Simulation summary

Within RPBE on r²SCAN geometries, interstitial Os (Os_i) diffusion in RhSi (space group Pnma) (lattice constants ordered as b < a < c) (remark: not checked against measurements) is found to have a migration energy along [010] of 1.50 eV, a barrier to migration parallel to the (001) plane of 2.27 eV, a barrier to long-range 3D migration of 2.32 eV, a formation energy of the highest transition state for Os migration, referenced to bulk Os of 4.85 eV, an energy of the true interstitial relative to the lowest-energy configuration, in which it occupies a host site of 0.43 eV and a direct interstitial hopping barrier (no intermediate substitutional configuration) of 1.74 eV.